Relaxed structures from a DFT study of these cases:
- bis(acetylacetonato)dicarbonylruthenium adsorbed on amorphous TiO2 with 4.1 OH per nm²
- the reaction Ru(acac)2(CO)2 → Ru(acac)(CO)2* + acac* (Ru(acac)2(CO)2 = bis(acetylacetonato)dicarbonylruthenium) on amorphous TiO2 with 4.1 OH per nm²
- the reaction Ru(acac)2(CO)2 → RuC12H14O6* (in which its C bonds to the surface's O; Ru(acac)2(CO)2 = bis(acetylacetonato)dicarbonylruthenium) on amorphous TiO2 with 4.1 OH per nm²
- the reaction Ru(acac)2(CO)2 → Ru(acac)2(CO)* + CO (Ru(acac)2(CO)2 = bis(acetylacetonato)dicarbonylruthenium) on amorphous TiO2 with 4.1 OH per nm²

They can include metastable forms and reference structures, such as a clean host or a free molecule. Learned potentials proposed many of the starting structures, and made any amorphous part.

A slab (C12H20O81RuTi36), relaxed in r2SCAN+rVV10 with the first 47 atoms held:
150
Lattice="13 0 0 -6.5 11.2583 0 0 0 35" pbc="T T F"
O 7.145 3.862 6
O -3.152 5.491 6.403
O 4.19 3.112 6.476
O 3.922 0.177 6.751
Ti 8.773 4.061 6.781
O -2.293 8.465 6.923
O 9.6 2.466 7.042
Ti 5.65 3.967 7.07
Ti -2.344 6.75 7.476
Ti 3.905 1.723 7.724
O 5.365 5.664 7.66
Ti -2.189 10.043 7.885
O -0.652 6.258 7.987
Ti 9.406 1.253 8.396
O 8.118 4.448 8.43
O 4.618 8.38 8.356
O 4.009 11.092 8.418
O 5.609 2.754 8.466
O 7.615 0.843 8.588
O 2.293 1.978 8.579
O -0.467 9.516 8.633
O -3.709 9.711 8.83
Ti 5.281 6.845 9.042
O 4.681 0.531 9.054
O -3.212 6.684 9.059
O 7.301 7.459 9.077
O 1.489 4.777 9.332
O 6.505 10.214 9.358
Ti 4.756 9.804 9.48
Ti 6.247 1.338 9.596
Ti 8.244 5.801 9.605
Ti 0.102 5.889 9.558
Ti -5.104 9.102 9.731
O 9.808 2.031 9.946
O 3.756 6.204 9.909
Ti 1.299 1.832 10.098
Ti 0.307 9.35 10.187
O 2.165 9.78 10.227
O -0.526 1.768 10.281
O 6.402 5.481 10.282
O 0.693 7.411 10.531
Ti 2.87 4.807 10.566
O -1.097 5.112 10.661
O 4.293 3.589 10.766
O 5.373 8.192 10.752
O -0.17 11.157 10.923
O 1.778 0.325 10.963
O 6.774 2.565 11.089
Ti 10.987 1.431 11.196
O 8.895 5.032 11.153
O 1.809 3.08 11.343
O -1.401 8.992 11.256
O 4.392 10.729 11.276
Ti 5.808 4.255 11.444
O -4.398 8.784 11.437
Ti -2.459 4.96 11.834
Ti 2.668 10.127 11.947
O 10.694 3.063 12.145
O 1.958 5.516 12.102
O 8.77 0.72 12.154
Ti 1.503 7.299 12.296
Ti -2.829 8.586 12.333
O 4.675 5.583 12.362
Ti 5.058 7.501 12.354
O 3.124 8.134 12.356
O 0.937 9.331 12.398
O -2.475 6.77 12.514
Ti 2.152 0.077 12.726
Ti 7.442 1.812 12.689
Ti -0.734 10.355 12.665
O -2.699 10.611 12.77
O 6.777 6.987 13.003
O 11.926 1.204 13.086
Ti 1.868 3.391 13.209
O 6.311 3.896 13.327
O 5.444 8.998 13.435
O 6.275 0.696 13.5
O 2.152 1.642 13.593
O -5.591 10.351 13.631
O -2.231 4.76 13.793
O 0.47 6.896 13.842
Ti -1.463 3.021 13.873
O -1.162 9.048 13.909
Ti 5.415 10.816 13.894
O 0.26 3.686 13.952
H 0.285 5.955 13.995
Ti 7.295 8.37 14.011
O 3.491 10.538 14.004
O 8.363 2.599 14.138
O -3.817 8.202 14.058
O 3.232 4.029 14.24
Ti 4.763 4.951 14.187
Ti -2.977 6.456 14.416
O 4.343 6.694 14.645
H 7.092 0.391 15.034
O 8.466 5.639 15.005
Ti 7.466 4.167 15.051
O 1.352 9.047 15.173
O 10.799 2.441 15.386
Ti -0.308 8.201 15.395
O -1.766 6.919 15.563
Ti 2.689 10.108 15.604
O 7.849 0.395 15.652
O 5.846 4.664 15.688
O 6.664 8.167 15.7
O 5.767 11.077 15.661
Ti 9.065 1.914 15.816
H 1.83 1.214 16.023
H -1.686 10.14 15.955
Ti 4.951 7.579 16.125
H 6.266 10.346 16.063
H 0.069 4.525 16.448
O 3.88 8.973 16.443
O 8.186 3.26 16.542
H 1.792 4.869 16.508
O -1.082 9.611 16.491
O 9.853 0.39 16.815
H 10.825 0.357 16.805
O 0.54 7.146 16.767
C 1.817 1.245 17.117
C 0.88 4.84 17.111
H 0.776 1.233 17.434
H 2.305 2.17 17.422
H 5.336 5.652 17.442
C 0.572 6.204 17.633
O 4.957 6.531 17.597
H 8.25 7.11 17.603
C 2.588 0.079 17.657
O 3.851 0.289 17.72
H 0.989 4.113 17.912
H -5.656 10.169 17.93
C -4.577 10.157 17.999
C -3.988 8.933 18.36
C 6.532 0.261 18.527
C 8.159 7.713 18.512
Ru -1.317 10.226 18.517
O 7.333 1.073 18.62
H 7.107 7.95 18.648
O -2.744 8.744 18.55
O -0.014 8.688 18.805
C 0.307 6.405 18.982
H 8.523 7.111 19.344
C -0.117 7.64 19.508
H 0.337 5.546 19.637
C -1.698 10.715 20.243
H -1.772 7.862 20.811
C -0.692 7.711 20.888
O -1.965 11.033 21.315
H -0.506 6.798 21.449
H -0.274 8.565 21.422

A slab (C12H20O81RuTi36), relaxed in r2SCAN+rVV10 with the first 47 atoms held:
150
Lattice="13 0 0 -6.5 11.2583 0 0 0 35" pbc="T T F"
O 7.145 3.862 6
O -3.152 5.491 6.403
O 4.19 3.112 6.476
O 3.922 0.177 6.751
Ti 8.773 4.061 6.781
O -2.293 8.465 6.923
O 9.6 2.466 7.042
Ti 5.65 3.967 7.07
Ti -2.344 6.75 7.476
Ti 3.905 1.723 7.724
O 5.365 5.664 7.66
Ti -2.189 10.043 7.885
O -0.652 6.258 7.987
Ti 9.406 1.253 8.396
O 8.118 4.448 8.43
O 4.618 8.38 8.356
O 4.009 11.092 8.418
O 5.609 2.754 8.466
O 7.615 0.843 8.588
O 2.293 1.978 8.579
O -0.467 9.516 8.633
O -3.709 9.711 8.83
Ti 5.281 6.845 9.042
O 4.681 0.531 9.054
O -3.212 6.684 9.059
O 7.301 7.459 9.077
O 1.489 4.777 9.332
O 6.505 10.214 9.358
Ti 4.756 9.804 9.48
Ti 6.247 1.338 9.596
Ti 8.244 5.801 9.605
Ti 0.102 5.889 9.558
Ti -5.104 9.102 9.731
O 9.808 2.031 9.946
O 3.756 6.204 9.909
Ti 1.299 1.832 10.098
Ti 0.307 9.35 10.187
O 2.165 9.78 10.227
O -0.526 1.768 10.281
O 6.402 5.481 10.282
O 0.693 7.411 10.531
Ti 2.87 4.807 10.566
O -1.097 5.112 10.661
O 4.293 3.589 10.766
O 5.373 8.192 10.752
O -0.17 11.157 10.923
O 1.778 0.325 10.963
O 6.779 2.565 11.084
Ti 10.986 1.427 11.198
O 8.903 5.034 11.152
O -1.396 8.982 11.241
O 1.81 3.08 11.34
O 4.389 10.728 11.276
Ti 5.81 4.254 11.444
O -4.394 8.771 11.439
Ti -2.453 4.956 11.838
Ti 2.664 10.117 11.957
O 1.966 5.512 12.102
O 8.775 0.718 12.165
O 10.697 3.063 12.153
Ti 1.492 7.293 12.298
Ti 5.054 7.501 12.349
Ti -2.814 8.585 12.323
O 4.686 5.581 12.377
O 3.122 8.131 12.373
O 0.937 9.353 12.414
O -2.465 6.764 12.524
Ti -0.741 10.403 12.64
Ti 2.154 0.085 12.726
Ti 7.457 1.826 12.689
O -2.693 10.617 12.729
O 6.781 6.991 12.992
O 11.895 1.188 13.093
Ti 1.879 3.393 13.207
O 6.345 3.896 13.322
O 5.436 8.995 13.425
O 6.269 0.722 13.485
O 2.165 1.648 13.584
O -5.604 10.359 13.605
O -2.207 4.764 13.805
O 0.45 6.92 13.806
Ti -1.456 3.008 13.882
O 0.266 3.665 13.943
H 0.208 5.986 13.918
O -1.173 9.069 13.875
Ti 5.386 10.802 13.908
Ti 7.316 8.389 13.966
O 3.46 10.484 14.043
O 8.382 2.59 14.146
O -3.799 8.188 14.06
O 3.266 4.022 14.221
Ti 4.794 4.939 14.196
Ti -2.949 6.452 14.426
O 4.385 6.671 14.707
O 8.504 5.628 15.01
H 7.055 0.379 15.09
Ti 7.503 4.146 15.056
O 10.802 2.415 15.39
Ti -0.493 8.372 15.433
O 1.307 8.941 15.401
O 7.856 0.367 15.643
H 1.789 6.124 15.609
O -1.72 6.92 15.595
O 5.882 4.612 15.698
O 6.7 8.226 15.663
Ti 2.661 10.054 15.658
O 5.771 11.087 15.662
Ti 9.077 1.876 15.819
H 0.316 5.294 16.133
Ti 5.024 7.602 16.141
H 6.295 10.387 16.08
C 1.324 5.581 16.437
O 3.9 8.953 16.486
O -1.219 9.586 16.517
O 8.218 3.234 16.555
H 1.918 4.69 16.63
H 10.824 0.312 16.813
O 9.85 0.351 16.827
H -3.974 8.341 16.903
H 5.566 5.66 17.334
H -1.744 9.295 17.296
H 8.23 6.856 17.469
C 1.253 6.469 17.635
O 5.228 6.537 17.59
O 0.315 7.364 17.62
C -4.203 7.731 17.778
H 2.947 5.534 18.438
H 8.17 8.337 18.437
C -2.941 7.373 18.488
C 2.198 6.288 18.63
O -2.136 8.366 18.642
H 9.488 5.355 18.682
O 0.609 11.014 18.724
C -2.735 6.068 18.922
C 0.247 9.959 18.981
H -0.682 3.686 19.486
Ru -0.26 8.232 19.476
C -1.62 5.582 19.618
H 10.551 3.586 19.667
C 2.385 7.036 19.804
C -1.556 4.126 19.972
O -0.614 6.265 19.99
H 4.488 6.684 19.956
O 1.596 7.908 20.278
C 3.622 6.783 20.611
H -1.41 4.02 21.048
C -0.862 8.89 21.095
H 3.503 5.842 21.154
H 3.769 7.583 21.333
O -1.243 9.297 22.096

A slab (C12H20O81RuTi36), relaxed in r2SCAN+rVV10 with the first 47 atoms held:
150
Lattice="13 0 0 -6.5 11.2583 0 0 0 35" pbc="T T F"
O 7.145 3.862 6
O -3.152 5.491 6.403
O 4.19 3.112 6.476
O 3.922 0.177 6.751
Ti 8.773 4.061 6.781
O -2.293 8.465 6.923
O 9.6 2.466 7.042
Ti 5.65 3.967 7.07
Ti -2.344 6.75 7.476
Ti 3.905 1.723 7.724
O 5.365 5.664 7.66
Ti -2.189 10.043 7.885
O -0.652 6.258 7.987
Ti 9.406 1.253 8.396
O 8.118 4.448 8.43
O 4.618 8.38 8.356
O 4.009 11.092 8.418
O 5.609 2.754 8.466
O 7.615 0.843 8.588
O 2.293 1.978 8.579
O -0.467 9.516 8.633
O -3.709 9.711 8.83
Ti 5.281 6.845 9.042
O 4.681 0.531 9.054
O -3.212 6.684 9.059
O 7.301 7.459 9.077
O 1.489 4.777 9.332
O 6.505 10.214 9.358
Ti 4.756 9.804 9.48
Ti 6.247 1.338 9.596
Ti 8.244 5.801 9.605
Ti 0.102 5.889 9.558
Ti -5.104 9.102 9.731
O 9.808 2.031 9.946
O 3.756 6.204 9.909
Ti 1.299 1.832 10.098
Ti 0.307 9.35 10.187
O 2.165 9.78 10.227
O -0.526 1.768 10.281
O 6.402 5.481 10.282
O 0.693 7.411 10.531
Ti 2.87 4.807 10.566
O -1.097 5.112 10.661
O 4.293 3.589 10.766
O 5.373 8.192 10.752
O -0.17 11.157 10.923
O 1.778 0.325 10.963
O 6.779 2.565 11.085
Ti 10.986 1.427 11.198
O 8.902 5.034 11.152
O -1.396 8.982 11.24
O 1.809 3.081 11.34
O 4.389 10.727 11.275
Ti 5.81 4.255 11.444
O -4.394 8.772 11.439
Ti -2.453 4.956 11.838
Ti 2.666 10.114 11.956
O 1.965 5.512 12.101
O 8.777 0.716 12.164
O 10.697 3.062 12.152
Ti 1.491 7.293 12.299
Ti 5.054 7.501 12.35
Ti -2.813 8.584 12.322
O 4.685 5.581 12.376
O 3.122 8.131 12.373
O 0.937 9.352 12.414
O -2.466 6.764 12.524
Ti -0.741 10.402 12.64
Ti 2.155 0.085 12.726
Ti 7.458 1.822 12.687
O -2.693 10.617 12.729
O 6.781 6.991 12.991
O 11.895 1.188 13.093
Ti 1.878 3.393 13.207
O 6.342 3.898 13.323
O 5.437 8.996 13.426
O 6.269 0.72 13.485
O 2.165 1.648 13.584
O -5.604 10.359 13.607
O -2.208 4.763 13.805
O 0.451 6.919 13.808
Ti -1.457 3.008 13.882
O 0.265 3.665 13.945
H 0.207 5.986 13.92
O -1.173 9.066 13.873
Ti 5.387 10.803 13.909
Ti 7.316 8.389 13.966
O 3.461 10.484 14.042
O 8.38 2.589 14.143
O -3.799 8.187 14.06
O 3.263 4.024 14.223
Ti 4.792 4.94 14.196
Ti -2.95 6.451 14.425
O 4.385 6.673 14.704
O 8.503 5.626 15.006
H 7.054 0.378 15.088
Ti 7.5 4.147 15.052
O 10.799 2.416 15.39
Ti -0.495 8.371 15.436
O 1.304 8.944 15.397
O 7.854 0.367 15.643
H 1.795 6.129 15.611
O -1.72 6.918 15.594
O 5.88 4.616 15.698
O 6.703 8.226 15.664
Ti 2.66 10.054 15.656
O 5.77 11.089 15.663
Ti 9.073 1.877 15.817
H 0.324 5.303 16.143
Ti 5.025 7.604 16.139
H 6.295 10.389 16.082
C 1.331 5.595 16.445
O 3.899 8.954 16.484
O -1.229 9.589 16.512
O 8.212 3.233 16.551
H 1.927 4.708 16.648
H 10.82 0.314 16.816
O 9.847 0.351 16.827
H -3.99 8.293 16.915
H 5.564 5.662 17.333
H -1.76 9.295 17.286
H 8.256 6.786 17.477
C 1.258 6.496 17.633
O 5.226 6.539 17.589
O 0.315 7.388 17.612
C -4.2 7.674 17.788
H 2.953 5.574 18.447
C -2.927 7.347 18.495
H 8.158 8.26 18.451
C 2.204 6.33 18.63
O -2.143 8.357 18.638
H 9.542 5.32 18.708
O 0.538 11.07 18.723
C -2.695 6.05 18.94
C 0.206 10.002 18.968
H -0.614 3.708 19.515
Ru -0.262 8.265 19.467
C -1.572 5.593 19.644
H 10.626 3.587 19.749
C 2.395 7.097 19.791
H 4.503 6.78 19.935
C -1.48 4.144 20.019
O -0.579 6.3 20.005
O 1.606 7.975 20.256
C 3.638 6.862 20.594
H -1.299 4.058 21.092
H 3.538 5.914 21.13
C -0.868 8.927 21.081
H 3.773 7.66 21.319
O -1.253 9.34 22.078

A slab (C12H20O81RuTi36), relaxed in r2SCAN+rVV10 with the first 47 atoms held:
150
Lattice="13 0 0 -6.5 11.2583 0 0 0 35" pbc="T T F"
O 7.145 3.862 6
O -3.152 5.491 6.403
O 4.19 3.112 6.476
O 3.922 0.177 6.751
Ti 8.773 4.061 6.781
O -2.293 8.465 6.923
O 9.6 2.466 7.042
Ti 5.65 3.967 7.07
Ti -2.344 6.75 7.476
Ti 3.905 1.723 7.724
O 5.365 5.664 7.66
Ti -2.189 10.043 7.885
O -0.652 6.258 7.987
Ti 9.406 1.253 8.396
O 8.118 4.448 8.43
O 4.618 8.38 8.356
O 4.009 11.092 8.418
O 5.609 2.754 8.466
O 7.615 0.843 8.588
O 2.293 1.978 8.579
O -0.467 9.516 8.633
O -3.709 9.711 8.83
Ti 5.281 6.845 9.042
O 4.681 0.531 9.054
O -3.212 6.684 9.059
O 7.301 7.459 9.077
O 1.489 4.777 9.332
O 6.505 10.214 9.358
Ti 4.756 9.804 9.48
Ti 6.247 1.338 9.596
Ti 8.244 5.801 9.605
Ti 0.102 5.889 9.558
Ti -5.104 9.102 9.731
O 9.808 2.031 9.946
O 3.756 6.204 9.909
Ti 1.299 1.832 10.098
Ti 0.307 9.35 10.187
O 2.165 9.78 10.227
O -0.526 1.768 10.281
O 6.402 5.481 10.282
O 0.693 7.411 10.531
Ti 2.87 4.807 10.566
O -1.097 5.112 10.661
O 4.293 3.589 10.766
O 5.373 8.192 10.752
O -0.17 11.157 10.923
O 1.778 0.325 10.963
O 6.784 2.586 11.063
Ti 10.991 1.418 11.198
O 8.906 5.048 11.157
O -1.349 8.966 11.336
O 4.392 10.72 11.272
O 1.807 3.074 11.351
O -4.423 8.699 11.418
Ti 5.803 4.268 11.45
Ti -2.448 4.936 11.836
Ti 2.667 10.137 11.962
O 1.953 5.519 12.102
O 8.768 0.717 12.162
O 10.686 3.047 12.153
Ti 1.519 7.301 12.293
Ti -2.875 8.546 12.29
O 4.676 5.594 12.373
Ti 5.082 7.505 12.367
O 3.132 8.125 12.357
O 0.946 9.35 12.44
O -2.413 6.755 12.52
Ti 2.169 0.089 12.723
Ti 7.45 1.854 12.666
Ti -0.741 10.403 12.657
O -2.704 10.536 12.738
O 6.818 6.966 12.96
O 11.94 1.195 13.061
Ti 1.883 3.384 13.227
O 6.331 3.91 13.319
O 6.22 0.788 13.431
O 5.475 8.943 13.509
O -5.579 10.33 13.549
O 2.203 1.635 13.606
O -2.175 4.747 13.786
Ti -1.449 2.977 13.878
O 0.493 6.921 13.868
Ti 5.45 10.815 13.925
O 0.277 3.633 13.974
H 0.215 5.995 13.97
O -3.73 8.189 14.026
Ti 7.341 8.343 13.971
O 3.516 10.491 14.01
O 8.361 2.609 14.123
O 3.25 4.041 14.237
Ti 4.781 4.963 14.205
O -1.006 9.367 14.187
Ti -2.892 6.428 14.418
O 4.393 6.697 14.685
H 7.119 0.336 14.888
Ti 7.5 4.163 15.046
O 8.557 5.604 14.999
H -2.977 11.188 15.207
O 10.745 2.382 15.351
Ti -0.264 8.255 15.368
O 1.515 8.81 15.429
O 7.868 0.311 15.512
O -1.611 6.878 15.524
Ti 2.764 10.054 15.638
O 5.855 11.179 15.586
O 5.887 4.67 15.692
O 6.84 8.039 15.664
Ti 9.035 1.853 15.797
H -4.246 10.105 15.851
Ti 5.1 7.619 16.109
C -3.444 10.79 16.111
H 0.123 0.093 16.197
O 4.087 9.059 16.427
O 8.154 3.195 16.535
H -2.654 10.24 16.628
O 9.726 0.352 16.888
C 2.556 0.637 16.982
H 4.495 1.432 17.122
O -0.674 8.852 17.05
O 1.293 0.635 17.241
O -0.713 3.963 17.192
H 10.609 0.366 17.307
C 3.477 1.558 17.466
H 5.464 5.758 17.511
H -1.339 8.365 17.547
O 5.079 6.64 17.63
C -0.321 3.055 17.77
H 5.206 3.447 18.004
C 3.247 2.617 18.353
O 11.906 0.368 18.736
C 4.393 3.508 18.727
Ru 0.479 1.733 18.815
H 4.043 4.535 18.826
O 2.153 2.906 18.936
H 3.344 10.265 18.884
H 4.242 8.75 19.138
C 5.415 10.528 19.402
C 4.115 9.78 19.474
H 4.771 3.194 19.704
O 1.634 0.435 19.915
C 6.501 9.975 20.086
C -0.24 2.546 20.318
C -5.231 10.53 20.275
H -3.278 9.705 20.361
H 6.329 9 20.521
H 3.794 9.746 20.518
C -4.173 9.737 20.984
H -4.497 8.725 21.215
O -0.681 3.036 21.254
H -3.898 10.251 21.907

A slab (C12H20O81RuTi36), relaxed in r2SCAN+rVV10 with the first 47 atoms held:
150
Lattice="13 0 0 -6.5 11.2583 0 0 0 35" pbc="T T F"
O 7.145 3.862 6
O -3.152 5.491 6.403
O 4.19 3.112 6.476
O 3.922 0.177 6.751
Ti 8.773 4.061 6.781
O -2.293 8.465 6.923
O 9.6 2.466 7.042
Ti 5.65 3.967 7.07
Ti -2.344 6.75 7.476
Ti 3.905 1.723 7.724
O 5.365 5.664 7.66
Ti -2.189 10.043 7.885
O -0.652 6.258 7.987
Ti 9.406 1.253 8.396
O 8.118 4.448 8.43
O 4.618 8.38 8.356
O 4.009 11.092 8.418
O 5.609 2.754 8.466
O 7.615 0.843 8.588
O 2.293 1.978 8.579
O -0.467 9.516 8.633
O -3.709 9.711 8.83
Ti 5.281 6.845 9.042
O 4.681 0.531 9.054
O -3.212 6.684 9.059
O 7.301 7.459 9.077
O 1.489 4.777 9.332
O 6.505 10.214 9.358
Ti 4.756 9.804 9.48
Ti 6.247 1.338 9.596
Ti 8.244 5.801 9.605
Ti 0.102 5.889 9.558
Ti -5.104 9.102 9.731
O 9.808 2.031 9.946
O 3.756 6.204 9.909
Ti 1.299 1.832 10.098
Ti 0.307 9.35 10.187
O 2.165 9.78 10.227
O -0.526 1.768 10.281
O 6.402 5.481 10.282
O 0.693 7.411 10.531
Ti 2.87 4.807 10.566
O -1.097 5.112 10.661
O 4.293 3.589 10.766
O 5.373 8.192 10.752
O -0.17 11.157 10.923
O 1.778 0.325 10.963
O 6.784 2.585 11.062
Ti 10.99 1.418 11.2
O 8.908 5.051 11.158
O -1.356 8.97 11.329
O 4.392 10.719 11.274
O 1.81 3.07 11.355
Ti 5.803 4.266 11.449
O -4.414 8.698 11.414
Ti -2.447 4.94 11.839
Ti 2.666 10.132 11.962
O 1.952 5.52 12.098
O 8.772 0.717 12.162
O 10.688 3.05 12.154
Ti 1.514 7.298 12.296
Ti -2.872 8.549 12.298
O 4.673 5.592 12.371
Ti 5.075 7.504 12.366
O 3.128 8.125 12.356
O 0.943 9.352 12.438
O -2.41 6.757 12.529
Ti 2.164 0.086 12.72
Ti 7.452 1.851 12.664
Ti -0.746 10.404 12.652
O -2.709 10.541 12.745
O 6.811 6.963 12.964
O 11.929 1.193 13.068
Ti 1.88 3.369 13.23
O 6.33 3.91 13.316
O 6.226 0.782 13.432
O 5.463 8.936 13.517
O -5.593 10.32 13.53
O 2.187 1.623 13.622
O -2.18 4.748 13.793
Ti -1.455 2.978 13.882
O 0.49 6.913 13.867
Ti 5.442 10.81 13.926
O 0.271 3.632 13.966
H 0.222 5.985 13.973
O -3.743 8.184 14.031
Ti 7.329 8.334 13.982
O 3.508 10.485 14.017
O 8.361 2.608 14.12
O 3.248 4.031 14.234
Ti 4.776 4.959 14.202
O -1.028 9.334 14.155
Ti -2.896 6.43 14.425
O 4.38 6.689 14.686
H 7.118 0.338 14.881
Ti 7.497 4.162 15.042
O 8.552 5.604 15.001
O 10.743 2.383 15.36
Ti -0.277 8.26 15.368
O 1.503 8.81 15.427
H -4.285 10.536 15.368
O 7.862 0.311 15.512
O -1.623 6.89 15.539
Ti 2.753 10.052 15.644
O 5.848 11.167 15.587
O 5.882 4.661 15.688
O 6.821 8.026 15.673
Ti 9.031 1.852 15.796
H -2.593 10.59 15.925
Ti 5.081 7.606 16.117
H 0.078 0.085 16.243
C -3.634 10.584 16.238
O 4.063 9.047 16.446
O 8.146 3.193 16.533
H -3.836 9.672 16.809
O 9.714 0.353 16.891
O -0.582 4.047 17.024
O -0.685 8.94 17.015
C 2.491 0.508 17.063
H 4.483 1.168 17.186
H 10.591 0.393 17.32
O 1.227 0.61 17.314
C 3.472 1.381 17.507
H 5.449 5.72 17.464
H -1.454 8.601 17.48
C -0.239 3.151 17.65
O 5.061 6.596 17.613
H 5.256 3.304 17.861
C 3.302 2.516 18.317
C 4.507 3.344 18.651
H 3.857 9.488 18.705
O 11.838 0.574 18.773
Ru 0.472 1.859 18.792
O 2.222 2.923 18.848
H 4.206 4.372 18.847
H 3.093 10.871 19.477
H 4.956 2.945 19.566
C 3.902 10.147 19.576
C 5.225 10.85 19.595
O 1.52 0.589 20.029
C -0.221 2.833 20.209
H 3.761 9.545 20.47
C 6.209 10.37 20.462
C -5.473 10.822 20.593
H -3.638 9.798 20.885
O -0.653 3.433 21.085
H 5.935 9.508 21.054
C -4.517 10.07 21.471
H -4.961 9.175 21.899
H -4.173 10.727 22.272

A slab (C12H20O81RuTi36), relaxed in r2SCAN+rVV10 with the first 47 atoms held:
150
Lattice="13 0 0 -6.5 11.2583 0 0 0 35" pbc="T T F"
O 7.145 3.862 6
O -3.152 5.491 6.403
O 4.19 3.112 6.476
O 3.922 0.177 6.751
Ti 8.773 4.061 6.781
O -2.293 8.465 6.923
O 9.6 2.466 7.042
Ti 5.65 3.967 7.07
Ti -2.344 6.75 7.476
Ti 3.905 1.723 7.724
O 5.365 5.664 7.66
Ti -2.189 10.043 7.885
O -0.652 6.258 7.987
Ti 9.406 1.253 8.396
O 8.118 4.448 8.43
O 4.618 8.38 8.356
O 4.009 11.092 8.418
O 5.609 2.754 8.466
O 7.615 0.843 8.588
O 2.293 1.978 8.579
O -0.467 9.516 8.633
O -3.709 9.711 8.83
Ti 5.281 6.845 9.042
O 4.681 0.531 9.054
O -3.212 6.684 9.059
O 7.301 7.459 9.077
O 1.489 4.777 9.332
O 6.505 10.214 9.358
Ti 4.756 9.804 9.48
Ti 6.247 1.338 9.596
Ti 8.244 5.801 9.605
Ti 0.102 5.889 9.558
Ti -5.104 9.102 9.731
O 9.808 2.031 9.946
O 3.756 6.204 9.909
Ti 1.299 1.832 10.098
Ti 0.307 9.35 10.187
O 2.165 9.78 10.227
O -0.526 1.768 10.281
O 6.402 5.481 10.282
O 0.693 7.411 10.531
Ti 2.87 4.807 10.566
O -1.097 5.112 10.661
O 4.293 3.589 10.766
O 5.373 8.192 10.752
O -0.17 11.157 10.923
O 1.778 0.325 10.963
O 6.775 2.566 11.093
Ti 10.993 1.426 11.198
O 8.886 5.031 11.151
O -1.382 8.935 11.207
O 1.799 3.096 11.329
O 4.377 10.729 11.272
Ti 5.805 4.263 11.449
O -4.422 8.75 11.477
Ti -2.467 4.948 11.823
Ti 2.662 10.125 11.958
O 10.687 3.059 12.132
O 1.94 5.511 12.1
O 8.752 0.719 12.176
O 4.662 5.573 12.346
Ti 1.488 7.3 12.291
O 3.105 8.127 12.349
Ti -2.776 8.578 12.299
Ti 5.033 7.492 12.356
O 0.914 9.349 12.413
O -2.448 6.756 12.517
Ti -0.752 10.461 12.609
O -2.652 10.661 12.553
Ti 2.202 0.15 12.735
Ti 7.459 1.85 12.698
O 6.831 6.986 12.856
O 11.864 1.206 13.102
Ti 1.837 3.478 13.201
O 6.316 3.922 13.347
O 5.478 8.981 13.389
O 6.249 0.749 13.485
O -5.617 10.403 13.488
O 2.152 1.73 13.555
Ti 7.38 8.417 13.716
O -2.301 4.73 13.776
Ti -1.494 3 13.88
O 0.21 3.706 13.946
O 0.492 6.878 13.852
O -1.262 9.115 13.858
Ti 5.416 10.801 13.913
H 0.218 5.952 13.962
O -3.795 8.162 14.039
O 3.467 10.456 14.001
O 8.358 2.618 14.156
O 3.192 4.122 14.242
Ti 4.766 4.983 14.191
Ti -2.963 6.419 14.418
O 4.514 6.765 14.557
H 7.051 0.376 15.034
Ti 7.45 4.171 15.1
O 8.496 5.611 15.067
Ti -0.429 8.274 15.239
O -3.341 10.836 15.202
O 1.321 8.92 15.287
O 10.753 2.452 15.409
O -1.621 6.796 15.477
O 6.778 8.163 15.535
O 7.839 0.347 15.604
Ti 2.662 10.038 15.599
O 5.754 11.095 15.609
O 5.836 4.717 15.716
Ti 9.039 1.877 15.817
C -3.779 10.183 16.056
Ti 4.797 7.392 16.3
H 0.317 2.401 16.438
O 3.855 8.885 16.414
H 6.422 11.164 16.381
O 8.135 3.194 16.574
O 9.815 0.322 16.803
H 10.786 0.28 16.816
C 7.108 8.402 16.827
O -0.952 9.03 16.775
O 3.933 6.17 17.307
H -1.74 8.696 17.252
H 4.328 5.29 17.358
C 0.397 2.322 17.526
O 0.85 0.018 17.56
O 6.294 7.735 17.564
Ru -4.502 9.542 17.597
H -2.774 5.261 17.806
O -3.279 7.922 17.798
C 1.316 1.191 17.868
H -0.608 2.122 17.904
H 0.753 3.271 17.918
H -1.43 6.264 18.321
C 2.545 1.461 18.447
H 2.75 2.504 18.64
C -2.419 5.908 18.614
O -3.001 10.553 18.684
C 3.55 0.542 18.836
H 5.642 0.862 18.8
C -3.359 7.068 18.756
C 4.805 1.068 19.471
H -2.352 5.324 19.53
O 7.673 9.202 19.457
H 4.762 2.135 19.675
C 8.779 7.13 19.846
C 7.877 8.165 20.152
H 4.996 0.52 20.395
H 8.835 6.311 20.549
H 6.013 7.888 21.11
C 7.051 8.065 21.401
H 7.079 9.018 21.931
H 7.379 7.263 22.058
